DFT results

| compound | space group | case | functional | remark | result |
|---|---|---|---|---|---|
| Hg6S3SeTe2 | C2/m | on the lattice of Pb6S3SeTe2 | GGA-PBEsol | doubtful: a control may not isolate what it is meant to, or may not be quite as described | density of states within about 0.4 eV of the Fermi level 0.364 states/eV per atom |
| Hf2VMoGa2 | P-4m2 | - | HSE06 hybrid DFT | - | density of states within about 0.4 eV of the Fermi level 0.532 states/eV per atom; energy of mixing from HfVGa and HfMoGa in the P4/nmm structure -27.43 meV/atom |
| tetragonal MgMnSi | P4/nmm, no. 129 | - | GGA-PBEsol | - | density of states within about 0.4 eV of the Fermi level 0.549 states/eV per atom; spin polarisation near the Fermi level -9.44 %; largest spin moment on one atom 1.739 μB |
| monoclinic NiWS4 | P2/c, no. 13 | - | GGA-PBEsol | - | density of states within about 0.4 eV of the Fermi level 0.596 states/eV per atom |